{"compound": "Ca₃AuAl₃Ge₂", "space_group": "P31m", "system": "point defect Al_Ca⁰, periodic cell with 27 atoms", "method": "DFT-r2SCAN", "mean outward shift of the defect site's first shell of neighbours [Å]": -0.052, "largest shift of a host atom [Å]": 0.227}
{"compound": "SrMg₅Zn₂", "space_group": "Immm", "system": "point defect v_Zn⁰, periodic cell with 24 atoms", "method": "DFT-r2SCAN", "mean outward shift of the defect site's first shell of neighbours [Å]": -0.035, "largest shift of a host atom [Å]": 0.157}
{"compound": "Sc2CuGa2", "space_group": "P4/mbm", "system": "neutral Sc vacancy, 30-atom cell", "method": "DFT-r2SCAN", "mean outward shift of the defect site's first shell of neighbours [Å]": 0.003, "largest shift of a host atom [Å]": 0.244}
{"compound": "Ge2STe", "space_group": "R3m", "system": "neutral Te-on-Ge antisite (6-fold site), 28-atom cell", "method": "DFT-PBEsol", "mean outward shift of the defect site's first shell of neighbours [Å]": 0.182, "largest shift of a host atom [Å]": 0.368}
{"compound": "Ti3Cu4In", "space_group": "P4/mmm", "system": "neutral Ti vacancy (site 1 of 3), 32-atom cell", "method": "DFT-r2SCAN", "mean outward shift of the defect site's first shell of neighbours [Å]": -0.192, "largest shift of a host atom [Å]": 0.192}
{"compound": "LaYTl₂S₄", "space_group": "P2/m", "system": "point defect La_Tl⁰ (site 1 of 2), periodic cell with 32 atoms", "method": "DFT-r2SCAN", "mean outward shift of the defect site's first shell of neighbours [Å]": -0.141, "largest shift of a host atom [Å]": 0.172}
{"compound": "Sc₃SiC", "space_group": "Pm-3m", "system": "point defect C_Si⁰, periodic cell with 35 atoms", "method": "DFT-r2SCAN", "mean outward shift of the defect site's first shell of neighbours [Å]": -0.022, "largest shift of a host atom [Å]": 0.470}
{"compound": "CrRh₄Ga₃", "space_group": "R-3m", "system": "point defect Rh_Ga⁰ (8-fold site), periodic cell with 32 atoms", "method": "DFT-r2SCAN", "mean outward shift of the defect site's first shell of neighbours [Å]": 0.068, "largest shift of a host atom [Å]": 0.094}